[transition-state theory on HSE06-D3(BJ)//r²SCAN+rVV10] a-HfO₂ with a surface OH coverage of 6.7 per nm², H2O adsorbed on a full inhibitor layer of octylphosphonic acid (bound by OctPO3H2 + OH* → PC8H17O3* + H* + H2O; 5.0 per nm²), 1.19 nm² cell, gas at 10 Pa (remark: r2SCAN+rVV10 missed its lab check on layers' densities and losses; one patch of a glass that a learned potential made): log10 of the equilibrium fractional coverage of the molecular (non-dissociated) precursor state at 250 °C, ignoring its reactions = -11.1
[transition-state theory on r²SCAN+rVV10] pristine TiN(100), tricarbonyl(cycloheptatriene)molybdenum adsorbed on a full inhibitor layer of 3-hexyne (bound by hexyne → C6H9* + ½ H2; 2.8 per nm²), 1.78 nm² cell, gas at 10 Pa (remark: not checked against measurements; with estimated vibrations): log10 of the equilibrium fractional coverage of the molecular (non-dissociated) precursor state at 250 °C, ignoring its reactions = -8.4